First-principles data

## YMnCo in Imma, (001) in-plane biaxial strain of -1%
DFT (PBEsol) results
volume: 15.1 Å³ per atom

## Ca3V2O8 in C2/m
PBE+U results
volume: 13.7 Å³ per atom